[r²SCAN+rVV10] tetragonal (P42/nmc) phase of Hf0.5Zr0.5O2 doped with Er on 6.25% of cation sites, with 1.56% of the O sites vacant for charge compensation, film constrained in plane to the (001) net of the polar phase, biaxially strained by 0%, own lowest-energy orientation, alloy modeled by one Hf15Zr15Er2O63 SQS (remark: the tetragonal cell is distorted, and is tetragonal only on average): average dynamical charge of Er, Born (transverse) = 3.95 e, average dynamical charge of Hf, Born (transverse) = 5.23 e, average dynamical charge of Zr, Born (transverse) = 5.34 e, average dynamical charge of O, Born (transverse) = -2.64 e
[r²SCAN+rVV10] polar orthorhombic (Pca21) Hf0.5Zr0.5O2 with Er on 6.25% of the cation sites and compensating vacancies on 1.56% of the O sites, stress-free, one quasi-random Hf15Zr15Er2O63 cell: average dynamical charge of Er, Born (transverse) = 3.92 e, average dynamical charge of Hf, Born (transverse) = 5.22 e, average dynamical charge of Zr, Born (transverse) = 5.29 e, average dynamical charge of O, Born (transverse) = -2.63 e